WS2 [P63/mmc], 2H polytype, in shear on (10-10) along [-12-10], other stresses relaxed by r²SCAN+rVV10 (remark: past the first instability in r2SCAN+rVV10) => distance between the W-S neighbours that the load stretches most (at 14% shear strain) 2.463 Å, distance between the W-S neighbours that the load stretches most (at 17.5% shear strain) 2.476 Å, distance between the W-S neighbours that the load stretches most (at 21% shear strain) 2.487 Å, distance between the W-S neighbours that the load stretches most (at 24.5% shear strain) 2.496 Å, distance between the W-S neighbours that the load stretches most (at 28% shear strain) 2.503 Å